Computed values

r²SCAN gives a complex of a La substitutional on Zr and a N substitutional on O in m-ZrO₂ (remark: the host may rearrange around La_Zr–N_O(+6); La_Zr–N_O(+6) may not be converged; the host may rearrange around La_Zr–N_O(+5); La_Zr–N_O(+5) may not be converged) a trap level E_t − E_v (6+/5+) of -0.42 eV.